Computed values

compound	space group	system	functional	remark	result
gaseous InClI	-	name: chloroiodoindium	binary-encounter-Bethe (BEB) theory on Hartree-Fock orbitals with an ωB97M-V threshold	not checked against measurements	⟨σ_ion v⟩ for Maxwellian electrons at kT_e = 2 eV 5.5e-16 m³/s; ⟨σ_ion v⟩ for Maxwellian electrons at kT_e = 3 eV 4e-15 m³/s; ⟨σ_ion v⟩ for Maxwellian electrons at kT_e = 5 eV 2.3e-14 m³/s; ⟨σ_ion v⟩ for Maxwellian electrons at kT_e = 10 eV 1e-13 m³/s
gas-phase dissociation Se(NMe2)2⁻ → Se(NMe2)⁻ + NMe2	-	-	ωB97M-V//ωB97X-D3(BJ)	not checked against measurements; the ion is at best metastable	dissociation energy (T = 0 K) 0.30 eV
α-cristobalite SiO2(101) with 4.9 single silanols per nm²	-	etch step (*O)3SnF + HCl(g) → (*O)2SnClF···*OH (HCl adding across the Sn-O back bond; Sn in place of the reacting Si atom), 1.63 nm² cell	HSE06-D3(BJ)//r²SCAN+rVV10	r2SCAN+rVV10 missed its lab check on barriers	activation energy from the adsorbed state 0.31 eV; TS energy relative to isolated reactants -0.18 eV; reverse barrier height 0.86 eV
isolated Be⁰–In⁰ atom pair	-	lowest electronic state found, head-on collision, vs. center-of-mass energy	scalar-relativistic r²SCAN	not checked against measurements	distance of closest approach at 1 eV 1.848 Å; distance of closest approach at 3 eV 1.648 Å; distance of closest approach at 10 eV 1.361 Å; distance of closest approach at 30 eV 1.074 Å; distance of closest approach at 100 eV 0.796 Å; distance of closest approach at 300 eV 0.576 Å
one Y atom on free-standing monolayer 1H-MoS2 with two S vacancies, one in each face and as close as they can be	-	-	HSE06+rVV10 on r²SCAN+rVV10 geometries	the same calculation in r2SCAN+rVV10 missed its lab check	binding energy at the most stable site, relative to the free atom (positive = bound) 5.81 eV; energy at the penetration transition state, referenced to the free atom -1.37 eV; energy at the most stable site relative to an adatom on the pristine sheet -3.22 eV; E_TS for penetration vs. adatom on the pristine sheet 1.22 eV
Si(001)-(2×1):H with one P atom immediately below the reaction site, which is itself not part of the H coverage	-	reaction Ge2H6(g) → GeH3* + GeH3* (dissociative adsorption) at the two atoms of one dimer (bare Si and bare Si), 2.36 nm² surface cell	transition-state theory on rev-vdW-DF2//r²SCAN+rVV10	r2SCAN+rVV10 missed its lab check on barriers; a lower path may exist	base-10 logarithm of the rate constant (s⁻¹) at 800 °C, with the adsorbed state as the initial state 10.3; base-10 logarithm of the rate constant (s⁻¹) at 1000 °C, with the adsorbed state as the initial state 10.7
solid Rh(C15H23Si2)(cod) (C15H23Si2 has SMILES C[Si](C)(C)c1cc([Si](C)(C)C)[c-]2ccccc12)	-	molecular crystal, space group P21/c, 4 formula units per primitive cell, hypothetical packing copied from the Co analogue	rev-vdW-DF2	this method missed its lab check on differences between like compounds; this functional's sublimation energies depend on the pseudopotentials	electronic sublimation energy (no vibrational corrections) 128.2 kJ mol⁻¹; latent heat of sublimation at 298 K, estimated by subtracting 2RT from the static energy 123.3 kJ mol⁻¹; static sublimation energy without molecular relaxation 145.8 kJ mol⁻¹; monomer relaxation energy E(optimized) − E(crystal geometry) -17.6 kJ mol⁻¹
β-Si3N4	P63/m	interstitial Au, charge 0, spin 1/2, about C3h symmetry, nucleus: N with 3 Si at 1.75 to 1.77 Å, 2.54 Å from the atom with the most spin, mean of 3 alike	HSE06 hybrid DFT	-	¹⁴N HFC principal value A_ii (lowest in magnitude) 7.32 MHz; ¹⁴N A-tensor eigenvalue of intermediate magnitude 7.41 MHz; largest-magnitude principal value of the ¹⁴N hyperfine tensor 20.8 MHz; core contribution to A_iso(¹⁴N) -4.38 MHz
(2×2)-O_hcp/Ru(0001) at θ_O = 0.25	-	C atom (in C14H17Ru; bonded to H, 2 C and Ru, and to Ru of the surface) of the adsorbed product of the step Ru(EtCp)2 → C14H17Ru* + H* (Ru(EtCp)2 dissociates at a C-H bond of an ethyl's CH3), areal coverage of 0.99 per square nanometer	RPBE ΔSCF on r²SCAN+rVV10 geometries	its lab check passed, but had no case like this; the product may have lower forms	C 1s binding energy (referenced to the Fermi level, calibrated to one measured line) 284.47 eV
clean Ir(111)	-	Si atom (bonded to 4 O) of intact adsorbed Si(OEt)4, areal coverage of 0.98 per square nanometer	r²SCAN ΔSCF on r²SCAN+rVV10 geometries	its lab check passed, but had no case like this	Si 2p3/2 binding energy (referenced to the Fermi level, calibrated to one measured line) 102.54 eV
isolated Ne⁰–Xe⁰ atom pair	-	state: lowest found, energy reference: free atoms	scalar-relativistic CCSD(T)	the same calculation in r2SCAN missed its lab check on noble gases' repulsion below 80 eV	pair potential V(r) at r = 0.6 Å 614.8 eV; pair potential V(r) at r = 0.7 Å 384.9 eV; pair potential V(r) at r = 0.8 Å 242.7 eV; pair potential V(r) at r = 0.9 Å 151.6 eV; pair potential V(r) at r = 1 Å 96.04 eV; pair potential V(r) at r = 1.1 Å 62.64 eV
Zr5CuSn3	P63/mcm, no. 193	cell and coordinates from the r²SCAN meta-GGA	LAK	-	⟨v_F⟩ 2.88 ×10⁵ m/s
cleavage of the Si–O bond in the Ti silicate model cluster Si(OH)3-OTi(OH)3 by aqueous HF2⁻	-	3 added explicit waters, c(etchant) = 1 mol/L, along the associative path	PBE0-D3(BJ)/SMD//B3LYP-D4	this method missed its lab check; includes the metal's uptake of water; the metal may hold too few waters; forms with a further bridge, which can be much lower, were left out	Gibbs free energy of the reactant complex relative to the separated reactants at 25 °C -11.1 kJ mol⁻¹; Gibbs energy of activation for TS1 measured from the separated reactants (Si-F formation and H transfer, 25 °C) 42.9 kJ mol⁻¹; free energy ΔG of the reaction intermediate referenced to infinitely separated reactants (adduct, 25 °C) 19.0 kJ mol⁻¹; Gibbs energy at 25 °C of the second transition state, where the silicon–oxygen bond breaks, referenced to infinitely separated reactants 37.7 kJ mol⁻¹; product-complex free energy at 25 °C, referenced to the free reactants -1.3 kJ mol⁻¹
CFClI2⁺(g) dissociating from its rearranged geometry to CFClI(g) and I⁺(g)	-	-	ωB97M-V//ωB97X-D3(BJ)	not checked against measurements	dissociation energy (T = 0 K) 2.75 eV
filled skutterudite LaPt4Ge12	-	cell and coordinates from the r²SCAN meta-GGA	r²SCAN + Boltzmann transport with a constant mean free path	this method missed its lab check	apparent Hall density at T = 295 K based on the magnitude of the average R_H 2.17 ×10²² cm⁻³; Hall mobility at 295 K divided by the mean free path in nm 1.69 cm²/(V s)
N/γ-TiAl(110) (Al-terminated)	-	surface cell area 1.37 nm²	r²SCAN+rVV10//rev-vdW-DF2	not checked against measurements; the surface itself rearranges; may be far too high, as forms that rebuild the surface were set aside; the slab's lower magnetic state isn't used	mean energy of formation per adsorbate from N2(g) at 14.6 per nm² -1.91 eV